| compound | symmetry | case | functional | remark | result |
|---|---|---|---|---|---|
| V3W2Al | P4/mmm | - | OFR2 | - | density of states within about 0.2 eV of the Fermi level 0.749 states/eV per atom |
| (100)-oriented Mg5In2Ga surface | I4/mmm | 4.5 Å thin film | DFT-r2SCAN | - | density of states within about 0.2 eV of the Fermi level 0.380 states/eV per atom |
| Pd8AuSn2 | Immm | (001) surface, 6.0 Å film | DFT-PBEsol | - | density of states within about 0.2 eV of the Fermi level 0.901 states/eV per atom |
| TaWS3Se | Pm | sheet, 2L | HSE12+SOC | - | density of states within about 0.2 eV of the Fermi level 0.231 states/eV per atom |
| Ni2CuAl | Pmmm | (110) surface, 10.3 Å film | DFT-r2SCAN | - | density of states within about 0.2 eV of the Fermi level 0.399 states/eV per atom |
| Ba2CaFeO6 | Fm-3m | (110) surface, 11.5 Å film | DFT (LDA) | - | density of states within about 0.2 eV of the Fermi level 0.503 states/eV per atom; spin polarisation near the Fermi level -60.90 %; largest spin moment on one atom 2.210 μB |
| NbTe5 | Cmcm | sheet, 1 layer | rVV10 | - | density of states within about 0.2 eV of the Fermi level 0.477 states/eV per atom |
| (0001)-oriented Ca4Pt2Pd surface | R-3m | 7.9 Å thin film | DFT-PBEsol | - | density of states within about 0.2 eV of the Fermi level 0.338 states/eV per atom |
| Co4Pd3 | Immm | (100) surface, 6.5 Å film | DFT-PBEsol | - | density of states within about 0.2 eV of the Fermi level 0.918 states/eV per atom; spin polarisation near the Fermi level -58.45 %; largest spin moment on one atom 2.015 μB |
| (110)-oriented Rh2Cu5 surface | C2/c | 8.3 Å thin film | HSEsol | - | density of states within about 0.2 eV of the Fermi level 0.392 states/eV per atom |
| TiCrN | P4/nmm | (100) surface, 4.4 Å film | MS1 | doubtful | density of states within about 0.2 eV of the Fermi level 0.530 states/eV per atom; spin polarisation near the Fermi level 27.88 %; largest spin moment on one atom 2.254 μB |
| (101)-oriented HoCuAs2 surface | P4/nmm | 3.6 Å thin film | DFT-PBEsol | - | density of states within about 0.2 eV of the Fermi level 0.978 states/eV per atom; spin polarisation near the Fermi level -72.28 %; largest spin moment on one atom 3.549 μB |